First-principles data

The Ga_Al–Cu_i pair in alpha-Al2O3 (R-3c) (charge +2, spin 1/2, about C1 symmetry, nucleus: Cu with 6 O at 1.90 to 2.04 Å and 2 Al at 2.24 to 2.25 Å, part of the defect and with the most spin) was studied in DD-PBE0 on HSE06 geometries (remark: transition-metal guests' couplings missed their lab check; much of the isotropic part may be the PAW potential's error; the orbital term is left out, and may be large), where its isotropic hyperfine coupling constant a_iso for ⁶³Cu equals -249 MHz.